{"compound": "monoclinic Li2CdSiS2Se2", "space_group": "Cc", "system": "+0.75% isotropic strain within the (001) plane", "method": "DFT (PBEsol)", "average volume per atom [Å³/atom]": 22.0}